Within rev-vdW-DF2, cyclo[C(CH2CH3)CH2CH2CH2CH] adsorbed on Al-terminated RuAl(100) is found to have a minimum bond length from adsorbed-species carbon to surface aluminum of 2.03 angstrom and a longest carbon-carbon bond length in the adsorbate of 1.59 angstrom.